DFT results

* platinum monosilicide (Pnma, orthorhombic), freestanding nanowire (growth direction [100], diameter 0.98 nm), 28-atom Pt14Si14 repeat unit: r2SCAN (remark: partly reconstructed from the ideal cut) DOS at E_F 0.231 states/(eV atom)